We ran DFT-LDA on a neutral Mg vacancy (site 3 of 3) in Mg3ZnO4 (C2/m) (32-atom cell) (remark: doubtful: the moment doesn't fit the electron count, so bands are partly filled on this k-mesh) and found that its net spin magnetisation per cell is 1.323 μB and its max. atomic spin moment ms is 0.170 μB.

We ran MS0 on Bi substituting for Mn in A-site-ordered perovskite Mn4Cu3CaO12 (1 in every 8 substituted) (remark: doubtful: the moment doesn't fit the electron count, so bands are partly filled on this k-mesh) and found that its net spin magnetisation per cell is 27.2 μB and its max. atomic spin moment ms is 3.006 μB.

We ran PBEsol+SOC on Re substituting for Ga (site 2 of 2) in γ-GaSe (#160) (dopant: Re, 12.5%) (remark: doubtful) and found that its net spin magnetisation per cell is 0.015 μB and its max. atomic spin moment ms is 0.008 μB.

We ran TASK on Ru substituting for Li in FeLa2LiO6 (#148) (1 in every 4 substituted) (remark: not the ground state; doubtful) and found that its net spin magnetisation per cell is 13 μB and its max. atomic spin moment ms is 3.534 μB.

When Cs substituting for Ba (4-fold site) in palmierite-type Ba3Nb2O8 (R-3m) (1 in 6) is calculated with DFT-LDA, the net spin magnetisation per cell is 0.963 μB and the max. atomic spin moment ms is 0.090 μB.

We ran N12 on S substituting for Se (4-fold site) in Fe3Se4 (#148) (1 in every 16 substituted) and found that its net spin magnetisation per cell is 16.07 μB and its max. atomic spin moment ms is 1.400 μB.

We ran r²SCAN+D3(BJ) on Pt substituting for Al in rhombohedral perovskite AlBiO3 (1 in every 8 substituted) and found that its net spin magnetisation per cell is 1 μB and its max. atomic spin moment ms is 0.610 μB.

We ran r²SCAN+D3(BJ) on the neutral Li self-interstitial in Y2LiNaF8 (#63) (24-atom supercell) and found that its net spin magnetisation per cell is 1 μB and its max. atomic spin moment ms is 0.096 μB.

We ran r²SCAN on Cu substituting for Ti in Heusler AlCo2Ti (dopant: Cu, 25%) (remark: doubtful) and found that its net spin magnetisation per cell is 5.009 μB.

When In substituting for Zn (next to 2 S and 2 Se) in Zn3SSeTe (#5) (1 in every 15 substituted) is calculated with r²SCAN, the net spin magnetisation per cell is 0.925 μB and the max. atomic spin moment ms is 0.237 μB.

We ran r²SCAN+rVV10 on Ga2Ag4Mg2OF13 (#1) (closely spaced impurity pair) and found that its net spin magnetisation per cell is 2 μB and its max. atomic spin moment ms is 0.526 μB.

When Mn substituting for Ga (site 1 of 2) in alpha′-Ga2S3 (#9) (1 in every 24 substituted) is calculated with GAM, the net spin magnetisation per cell is 4 μB and the max. atomic spin moment ms is 4.174 μB.

We ran GGA-PBEsol on a neutral Sr-on-I antisite in KSrBrI2 (Cmcm) (30-atom cell) (remark: doubtful: the moment doesn't fit the electron count, so bands are partly filled on this k-mesh) and found that its net spin magnetisation per cell is 0.523 μB and its max. atomic spin moment ms is 0.083 μB.

We ran r²SCAN on Ni substituting for Cu in CuK2P (#63) (1 in every 8 substituted) and found that its net spin magnetisation per cell is 1 μB and its max. atomic spin moment ms is 0.764 μB.

When a neutral Ga-site vacancy (site 4 of 4) in Al4Ga4N7P (#6) (32-atom supercell) is calculated with optB88-vdW (remark: doubtful: the moment doesn't fit the electron count, so bands are partly filled on this k-mesh), the net spin magnetisation per cell is 1.5 μB and the max. atomic spin moment ms is 0.557 μB.

When Sb substituting for Po in LiNaPo (#129) (1 in every 8 substituted) is calculated with r²SCAN (remark: doubtful), the net spin magnetisation per cell is 0.333 μB and the max. atomic spin moment ms is 0.119 μB.

We ran DFT-LDA on a neutral Au-site vacancy in AuKSe2 (#127) (32-atom supercell) (remark: doubtful) and found that its net spin magnetisation per cell is 0.218 μB and its max. atomic spin moment ms is 0.018 μB.

When Co substituting for Sn in kesterite Cu2ZnSnSe4 (I-4) (1 in 5) is calculated with PBEsol+SOC (remark: doubtful: the moment doesn't fit the electron count, so bands are partly filled on this k-mesh), the net spin magnetisation per cell is 1.495 μB, the max. atomic spin moment ms is 1.717 μB and the magnitude of the largest atomic orbital magnetic moment is 0.145 μB.

We ran WC on F substituting for O (site 3 of 3) in Ca3SiO5 (#186) (1 in every 20 substituted) and found that its net spin magnetisation per cell is 1 μB and its max. atomic spin moment ms is 0.301 μB.

When V substituting for Cr in SrCrO4 (I41/a) (25% V) is calculated with r²SCAN+rVV10, the net spin magnetisation per cell is 1 μB and the max. atomic spin moment ms is 0.212 μB.

When a neutral O-site vacancy in MnC6N6H8O2 (#12) (46-atom supercell) is calculated with optB88-vdW, the net spin magnetisation per cell is 10 μB and the max. atomic spin moment ms is 4.466 μB.

We ran DFT-LDA on Fe substituting for Al (site 1 of 2) in Al2CaO4 (#11) (1 in every 8 substituted) and found that its net spin magnetisation per cell is 5 μB and its max. atomic spin moment ms is 3.980 μB.

We ran GGA-PBEsol on Cd substituting for Lu in pyrochlore Sn2Lu2O7 (1 in every 8 substituted) (remark: doubtful) and found that its net spin magnetisation per cell is 0.384 μB and its max. atomic spin moment ms is 0.023 μB.

We ran GGA-PBEsol on a neutral Ta-site vacancy (site 1 of 2) in Ta2ZrMgO8 (#3) (24-atom supercell) and found that its net spin magnetisation per cell is 5 μB and its max. atomic spin moment ms is 1.008 μB.